At the r2SCAN+rVV10 level, the (121) surface of CoBr2 (space group Pnnm) shows an E_surf of 0.3 J/m². According to r²SCAN, the (011) surface plane of Be₃P₄Zn₃ (space group Pmm2) has an E_surf of 0.6 J/m². At the r²SCAN level, the (111) surface plane of tetragonal tungsten bronze K₂Nb₅O₁₅Tb shows an E_surf of 0.9 J/m². At the r2SCAN+rVV10 level, the (0001) surface plane of AsKSn (space group P6₃mc) (same facet, different termination) (remark: may be polar) shows an E_surf of 0.8 J/m². According to r²SCAN, the (131) surface plane of Mo₃Ni₂Si₃ (space group Cmcm) (non-spin-polarized) has an E_surf of 1.9 J/m². At the r²SCAN level, the (130) surface plane of LiO₃ (lithium ozonide) (space group Imm2) (remark: may be polar) shows an E_surf of 0.4 J/m². At the r²SCAN level, the (001) surface plane of AlCo₅Si₂ (space group Immm) shows an E_surf of 2.0 J/m². According to r2SCAN+U, the (102̄) surface plane of Cr₆La₆O₁₇ (space group C2) has an E_surf of 1.5 J/m². At the r2SCAN+rVV10 level, the (210) surface plane of GeSb₂Zn (space group Pna2₁) shows an E_surf of 0.7 J/m². According to r²SCAN, the (100) surface of Mn2Fe3Ge3 (space group Cmcm) has an E_surf of 1.3 J/m². According to r²SCAN, the (101̄2) surface plane of AlPtY (space group P6̄m2) has an E_surf of 1.3 J/m². At the r²SCAN level, the (110) surface plane of Co₈Hf₂In₃Ti₃ (space group Pm3̄m) shows an E_surf of 2.1 J/m².